Computed values

Within rev-vdW-DF2, the reaction Ru(C2H5)Cp(CO)* → RuCp(CO)* + C2H5* on Ru(0001) is found to have a Ru-C distance in the transition state (breaking bond) of 2.35 Å, a magnitude of the transition state's imaginary frequency (rigid slab) of 205 cm-1, a net Bader charge on the adsorbate in the transition state of -0.43 e and a zero-point correction to the forward barrier of -0.05 eV.